Simulation summary

Task: estimate the PBEsol result for TiAu₂ [I4/mmm, No. 139] (ε_biax = -0.8% in the (001) plane).
Answer: strain normal to the (001) plane 0.710 %